First-principles data

## dried amorphous SiO2, with strained, exposed Si and 1.4 free OH per nm², C atom (in C5H5; bonded to H and 2 C; one of 4 alike) of reacted MgCp2 (split into C5H5Mg (on O) and C5H5 (on Si)), coverage 0.69 per nm²
PBEsol ΔSCF on r2SCAN+rVV10 geometries results
remark: not checked against measurements; one small patch, and a learned potential made the glass; the surface is metastable, as it has a lower form; other products may be lower
C 1s BE shift from Cp2Mg vapor (reference atom: C bonded to H, 2 C and Mg): 0.04 eV

## Ru(0001)-(2×2) with 0.25 ML of O in hcp sites, C atom (bonded to 3 F and C) of intact adsorbed CF3COOH, surface coverage 0.99 nm⁻²
PBEsol ΔSCF on r2SCAN+rVV10 geometries results
remark: not checked against measurements
chemical shift of the carbon 1s binding energy relative to C with 3 F and one C as neighbours in CF3COOH vapour after adding the work function of the surface without adsorbate: -1.74 eV

## Mo(110), with half a layer of O in threefold hollows (2×1), C atom (in C4H10Ga; bonded to 3 H and C; one of 2 alike) of reacted GaEt3 (split into C4H10Ga (on O) and C2H5 (on Mo)), coverage 0.89 per nm²
RPBE ΔSCF on r2SCAN+rVV10 geometries results
remark: not checked against measurements; other products may be lower; the hole is probably overscreened in this small cell
shift in carbon 1s binding energy from that of C bonded to 3 H and C in triethylgallium (TEG) vapor, once the pre-adsorption surface work function is added: -0.38 eV

## a-Al2O3 (7.2 OH/nm²), C atom (bonded to 3 H and C) of intact adsorbed BuNH2, surface coverage 0.90 nm⁻²
PBEsol ΔSCF on r2SCAN+rVV10 geometries results
remark: not checked against measurements; one small patch, and a learned potential made the glass; the surface is metastable, as it has a lower form
core-level C 1s binding-energy shift (relative to C bonded to 3 H and C in gaseous BuNH2): -0.47 eV

## H-covered Si(100)-p(2×1) with all dimers doubly occupied (one H per dimer Si), C atom (in C6H10; bonded to 2 C, and to Si of the surface; one of 2 alike) of reacted 3-hexyne (inserted into a surface Si-Si bond), surface coverage 0.85 nm⁻²
HSE06 ΔSCF on r2SCAN+rVV10 geometries results
remark: not checked against measurements; other products may be lower
core-level C 1s binding-energy shift (relative to C bonded to 2 C in gaseous hexyne): -1.40 eV